r2SCAN gives trigonal F4LiSr2 [P-3m1] a density of 3.49 g/cm³, an energy above competing phases of 40 meV/atom, a cohesive energy of 4.83 eV/atom and a states at Fermi level of 0.05 per eV per atom.
In experiments on K2LiAlH6 (R-3m), the density is 1.571 g/cm³. r2SCAN predicts that K2LiAlH6 [P63mc] has a density of 1.61 g/cm³, an energy above competing phases of -19 meV/atom and a cohesive energy of 2.46 eV/atom.
Experimentally, CsNO2 (cubic, Pm-3m) has a density of 3.5 g/cm³. r2SCAN+rVV10 gives orthorhombic cesium nitrite (CsNO2) [Imm2] a density of 3.03 g/cm³ and a cohesive energy of 3.82 eV/atom.
In experiments on Ag3SbS3 (R3c), the density is 5.85 g/cm³. r2SCAN+rVV10 predicts that pyrargyrite (silver thioantimonite) has a density of 6.26 g/cm³, an energy above competing phases of 121 meV/atom and a cohesive energy of 3.17 eV/atom.
r2SCAN predicts that Yb3AsN [Pm-3m] has a density of 9.91 g/cm³, a cohesive energy of 4.03 eV/atom and a states at Fermi level of 0.77 per eV per atom.
r2SCAN gives tetragonal AlBCaH8 [P-42m] a density of 1.05 g/cm³, an energy above competing phases of 60 meV/atom and a cohesive energy of 3.05 eV/atom.
r2SCAN+rVV10 gives triclinic H26Si14C5O25 [P1] a density of 1.30 g/cm³, an energy above competing phases of 31 meV/atom and a cohesive energy of 5.10 eV/atom.
PBE predicts that hexagonal AuYbZn [P63/mmc] has a density of 11.21 g/cm³, an energy above competing phases of 22 meV/atom, a cohesive energy of 2.59 eV/atom and a states at Fermi level of 0.74 per eV per atom.
r2SCAN gives Ba2YTaO6 [I4/m] a density of 7.05 g/cm³, an energy above competing phases of -85 meV/atom and a cohesive energy of 6.80 eV/atom.
PBE gives monoclinic Cs2PbSe2 [C2/c] a density of 4.65 g/cm³, an energy above competing phases of -34 meV/atom and a cohesive energy of 2.83 eV/atom.
r2SCAN predicts that tetragonal CaF4Mn [I41/amd] has a density of 3.81 g/cm³, an energy above competing phases of 30 meV/atom and a cohesive energy of 5.01 eV/atom.
r2SCAN gives tetragonal AlNi6Te2 [I4mm] a density of 8.17 g/cm³, an energy above competing phases of 52 meV/atom, a cohesive energy of 4.26 eV/atom and a states at Fermi level of 0.52 per eV per atom.
r2SCAN gives ZrCu4Cd [F-43m] a density of 8.86 g/cm³, an energy above competing phases of -31 meV/atom, a cohesive energy of 3.89 eV/atom and a states at Fermi level of 0.15 per eV per atom.
PBE gives trigonal Mg2N2Sr [P-3m1] a density of 3.72 g/cm³, an energy above competing phases of -17 meV/atom and a cohesive energy of 3.72 eV/atom.
Experiment gives Li3BN2 (α, tetragonal, P42212) a density of 1.747 g/cm³ (calculated from X-ray cell). PBE predicts that α-lithium boron nitride has a density of 1.75 g/cm³, an energy above competing phases of -166 meV/atom and a cohesive energy of 4.44 eV/atom.
In the lab, K2PtBr6 (Fm-3m) shows a density of 4.66 g/cm³. PBE predicts that tetragonal potassium hexabromoplatinate (K2PtBr6) [P4/mnc] has a density of 4.23 g/cm³, an energy above competing phases of -74 meV/atom and a cohesive energy of 2.73 eV/atom.